Simulation summary

rhombohedral AgCu$_7$ (R$\bar{3}$m, No. 166)
functional: SevenNet-l3i5 (machine-learned potential)
elastic constant C$_{44}$: 31.72 GPa
isotropic Poisson ratio (VRH): 0.376
isotropic aggregate V$_P$: 4.492 km s⁻¹
polycrystalline transverse sound velocity: 2.005 km s⁻¹
Debye temperature from elastic wave velocities: 288.4 K

AgInSe2 (R-3m)
functional: r2SCAN meta-GGA
elastic constant C$_{44}$: -32.14 GPa

tetragonal CoNiY$_2$ (P4/mmm, No. 123)
functional: SevenNet-l3i5 (machine-learned potential)
elastic constant C$_{44}$: 11.55 GPa
isotropic Poisson ratio (VRH): 0.393
isotropic aggregate V$_P$: 4.199 km s⁻¹
polycrystalline transverse sound velocity: 1.765 km s⁻¹
Debye temperature from elastic wave velocities: 221.8 K

HfPdAuAl (F-43m)
functional: r2SCAN meta-GGA
elastic constant C$_{44}$: 25.28 GPa
isotropic Poisson ratio (VRH): 0.452
isotropic aggregate V$_P$: 3.867 km s⁻¹
polycrystalline transverse sound velocity: 1.140 km s⁻¹
Debye temperature from elastic wave velocities: 150.5 K

hexagonal AsBa$_2$BiLi$_2$ (P$\bar{6}$m2, No. 187)
functional: PET-OMat-S (machine-learned potential)
elastic constant C$_{44}$: 24.11 GPa
isotropic Poisson ratio (VRH): 0.200
isotropic aggregate V$_P$: 3.395 km s⁻¹
polycrystalline transverse sound velocity: 2.079 km s⁻¹
Debye temperature from elastic wave velocities: 217.9 K

Ti2MnRh2AuGa2 (P-4m2)
functional: PET-OMat-S (machine-learned potential)
elastic constant C$_{44}$: 89.92 GPa
isotropic Poisson ratio (VRH): 0.363
isotropic aggregate V$_P$: 4.916 km s⁻¹
polycrystalline transverse sound velocity: 2.280 km s⁻¹
Debye temperature from elastic wave velocities: 313.5 K

rhombohedral B$_3$Cr (R$\bar{3}$m, No. 166), on the lattice of MoB3
functional: DFT (PBEsol)
elastic constant C$_{44}$: 137.5 GPa
isotropic Poisson ratio (VRH): 0.124
isotropic aggregate V$_P$: 9.246 km s⁻¹
polycrystalline transverse sound velocity: 6.058 km s⁻¹
Debye temperature from elastic wave velocities: 948.1 K

hexagonal Al$_3$Mo (P6$_3$/mmc, No. 194)
functional: MACE-MPA-0 (machine-learned potential)
elastic constant C$_{44}$: 26.43 GPa
isotropic Poisson ratio (VRH): 0.427

hexagonal Co$_4$FePt (P6/mmm, No. 191)
functional: PET-OMat-S (machine-learned potential)
elastic constant C$_{44}$: 44.18 GPa
isotropic Poisson ratio (VRH): 0.321
isotropic aggregate V$_P$: 4.984 km s⁻¹
polycrystalline transverse sound velocity: 2.560 km s⁻¹
Debye temperature from elastic wave velocities: 372.5 K

rhombohedral Cd$_3$Hg$_2$SeTe$_4$ (R3m, No. 160)
functional: Stillinger-Weber (force field)
elastic constant C$_{44}$: 17.06 GPa
isotropic Poisson ratio (VRH): 0.314
isotropic aggregate V$_P$: 3.209 km s⁻¹
polycrystalline transverse sound velocity: 1.673 km s⁻¹
Debye temperature from elastic wave velocities: 174.4 K

trigonal NTi$_6$Y$_2$ (P$\bar{3}$m1, No. 164)
functional: DFT (PBEsol)
elastic constant C$_{44}$: 46.73 GPa
isotropic Poisson ratio (VRH): 0.327
isotropic aggregate V$_P$: 5.098 km s⁻¹
polycrystalline transverse sound velocity: 2.585 km s⁻¹
Debye temperature from elastic wave velocities: 328.0 K

IrNi (Pm-3m)
functional: r2SCAN meta-GGA
elastic constant C$_{44}$: 224.9 GPa
isotropic Poisson ratio (VRH): 0.385

tetragonal Ca$_2$OPo (P4/nmm, No. 129)
functional: PET-MAD-S 1.6 (machine-learned potential)
elastic constant C$_{44}$: 18.74 GPa
isotropic Poisson ratio (VRH): 0.297

hexagonal Cr$_3$N$_5$Nb$_2$ (P$\bar{6}$m2, No. 187)
functional: PET-OMat-S (machine-learned potential)
elastic constant C$_{44}$: 133.3 GPa
isotropic Poisson ratio (VRH): 0.254
isotropic aggregate V$_P$: 8.229 km s⁻¹
polycrystalline transverse sound velocity: 4.727 km s⁻¹
Debye temperature from elastic wave velocities: 740.7 K

rhombohedral CoFe$_3$TaZr (R3m, No. 160)
functional: PET-OMat-S (machine-learned potential)
elastic constant C$_{44}$: 53.84 GPa
maximum phonon frequency at Γ (simulation cell): 341.3 cm⁻¹
isotropic Poisson ratio (VRH): 0.289
isotropic aggregate V$_P$: 4.617 km s⁻¹
polycrystalline transverse sound velocity: 2.517 km s⁻¹
Debye temperature from elastic wave velocities: 349.9 K

tetragonal Ge$_4$InLa$_4$Sn (P4/m, No. 83)
functional: PET-OMat-S (machine-learned potential)
elastic constant C$_{44}$: 40.77 GPa
isotropic Poisson ratio (VRH): 0.299
isotropic aggregate V$_P$: 3.705 km s⁻¹
polycrystalline transverse sound velocity: 1.983 km s⁻¹
Debye temperature from elastic wave velocities: 220.9 K